Simulation summary

Au2 H1 P1 S4 (P1), +2% biaxial strain parallel to (001)
functional: PBEsol
energy relative to the unstrained structure: 0.968 meV per atom
mean in-plane normal stress in the tension-positive convention: 0.320 GPa

Al1 Ir1 Mn1 Ta1 (F-43m), ε_[111] = -0.75%, uniaxial
functional: r²SCAN
energy relative to the unstrained structure: 0.940 meV per atom
tension-positive uniaxial stress: -2.885 GPa